crystal & symmetry & system & theory & result \\
\hline
alpha-Al$_2$O$_3$ & R-3c & Ni on the Al site, q = +1 & r²SCAN & radial distance R of the 3 nearest O atoms from Ni 1.88 Å; stretching force constant between nickel and each of its 3 nearest oxygen atoms 8.9 eV/Å²; 4th to 6th shortest Ni–O interatomic distance 1.90 Å; radial spring constant between nickel and the 4th to 6th closest oxygen atoms 7.4 eV/Å² \\
monoclinic HfO$_2$ & P2$_1$/c & Ni interstitial, q = +2 & HSE & radial distance R of the 2 nearest O atoms from Ni 1.85 Å; stretching force constant between nickel and each of its 2 nearest oxygen atoms 11.7 eV/Å²; nickel–oxygen separation for the 3rd to 4th closest neighbouring oxygen atoms 1.85 Å; Ni–O bond-stretching force constant k (3rd–4th closest O atoms) 12.4 eV/Å²; radial distance R of the 2 nearest Hf atoms from Ni 2.51 Å; stretching force constant between nickel and each of its 2 nearest hafnium atoms 7.1 eV/Å² \\
beta-Ga2O3 & C2/m & Ni on Ga's site, octahedral Ga site, charge -1, 2 unpaired electrons & r²SCAN & 5th to 6th shortest Ni–O interatomic distance 2.13 Å; radial spring constant between nickel and the 5th to 6th closest oxygen atoms 1.6 eV/Å² \\